DFT results

a-InGaZnO4, O atom (bonded to 2 In and 1 Zn; 2.78 Å from the defect) at interstitial H (charge -1; as H on metal; nearest metals Ga at 1.6 Å, Ga at 2.1 Å, Zn at 3.3 Å, In at 3.3 Å and Ga at 3.3 Å)
functional: HSE06 on r2SCAN geometries
remark: such values missed their lab check; a learned potential made the glass; usually not the lowest form at this charge
electric quadrupole coupling constant C_Q of the O-17 nucleus: 3.81 MHz

wurtzite Al0.67Sc0.33N alloyed with Zn and Ti at 8.33% and 8.33% of the cation sites, respectively, unstressed, disorder represented by a single Al24Sc16Ti4Zn4N48 quasirandom cell
functional: r2SCAN+rVV10
Bader charge of Al (average): 2.49 e
Bader charge of Sc (average): 1.88 e
Bader charge of Ti (average): 2.03 e
Bader charge of Zn (average): 1.09 e
Bader charge of N (average): -2.13 e

polar o-ZrO2 with 3.12% of the cations replaced by Ca and 1.56% of the O sites left vacant as compensation, coherent with the (001) plane of the polar phase at +3% biaxial strain, in its own most stable orientation, one SQS supercell (Zr31CaO63)
functional: r2SCAN+rVV10
Bader charge of Ca (average): 1.59 e
Bader charge of Zr (average): 2.69 e
Bader charge of O (average): -1.35 e

Al(CH3CH(CH2)CH3)3 adsorbed on Al-terminated θ-CuAl2(001)
functional: detailed balance with unit sticking on rev-vdW-DF2
remark: this method missed its lab check on binding energies; some starts fell apart, so it may be short-lived
log10 k_des (s⁻¹) at 200 °C: 5.2
log10 k_des (s⁻¹) at 300 °C: 7.5
log10 k_des (s⁻¹) at 400 °C: 9.1

Ge4Se3S [P-1], interstitial As, an ordered alloy
functional: DD-RSH-CAM
remark: a lower state may be missing; a further charge may be stable; this method missed its lab check
lowest stable defect charge state: -1 e

clean (111) facet of Cu, reaction CHO2* + H2 → HCOOH + H* at a full inhibitor layer of HCOOH (bound by HCOOH → CHO2* + ½ H2; 6.7 per nm²), 10 Pa gas pressure, 1.48 nm² cell
functional: transition-state theory on optB88-vdW//r2SCAN+rVV10
remark: r2SCAN+rVV10 missed its lab check on layers' densities and losses
log10 of the net rate per site in s⁻¹ at 150 °C, ignoring competing reactions: -3.0
log10 of the net rate per site in s⁻¹ at 250 °C, ignoring competing reactions: -1.8
log10 of the net rate per site in s⁻¹ at 350 °C, ignoring competing reactions: -1.0
log10 of the net rate per site in s⁻¹ at 450 °C, ignoring competing reactions: -0.5

gas-phase electron-impact dissociative ionization MoCl2(CO)2 + e⁻ → Cl⁺ + MoCl(CO)2 + 2e⁻
functional: ωB97M-V//ωB97X-D3(BJ)
remark: not checked against measurements; a ground state's spin is unsure
thermochemical threshold E_th(0 K): 16.97 eV

organosilicate glass (SiCOH) with two methyl groups to three Si (modelled as Si27C18O45H54), reaction Si-CH3 + HCl → Si-Cl + CH4 of one molecule with one Si-CH3 bond, at one 1.84 Å bond picked for a low transition state, with the attacked Si bonded to 3 O and 1 C, and the leaving C to 3 H and 1 Si at angles of 109°, 112° and 112° to the bond
functional: r2SCAN on r2SCAN+rVV10 geometries
remark: the same calculation in r2SCAN+rVV10 missed its lab check on reaction energies; the glass is a bond-switching model
energy change on reaction (starting from the free gas and the empty glass, by-product lost to the gas phase, negative if energetically favoured): -1.12 eV

surface-bound SiH3N(CH3)2 on silicon-terminated tetragonal MoSi2(112)
functional: detailed balance with unit sticking on optB88-vdW//rev-vdW-DF2
remark: the same calculation in rev-vdW-DF2 missed its lab check on binding energies
log10 k_des (s⁻¹) at 200 °C: 5.0
log10 k_des (s⁻¹) at 300 °C: 7.2
log10 k_des (s⁻¹) at 400 °C: 8.7

CoSi2 [Fm-3m], C1 fluorite lattice, fully relaxed shear along [-1-12] on the (111) plane
functional: r2SCAN
remark: this method missed its lab check; in r2SCAN an instability sets in before the peak; the crystal gives way abruptly
ideal shear strength (ISS) taken as the first peak in true stress: 21.9 GPa

CF2 on the bare Ta-terminated θ-TaN(0001) surface, adsorbed as the whole molecule, 1.12 per square nanometre
functional: r2SCAN+rVV10
remark: this method missed its lab check; the surface is metastable, as it has a lower form; at best metastable, as a reacted form is lower in r2SCAN+rVV10
adsorption energy E_ads (negative = exothermic): -3.39 eV

individual Ru adatom on Rh(111) at +3% (tensile) in-plane biaxial strain
functional: PBEsol
remark: the same calculation in r2SCAN+rVV10 missed its lab check on metal adatoms; functionals disagree on its spin
energy change on adsorbing an isolated atom on the surface (negative if bound): -5.802 eV